Computed values

Q: What does RPBE at r2SCAN's lattice give for Al on Sc's site next to Zr on Sc's site in cubic Sc2O3 in Ia-3 (charge 0, C1 symmetry)?
A: The mean distance from Al to 5 O neighbours (for the defect's Al) is 1.960 Å.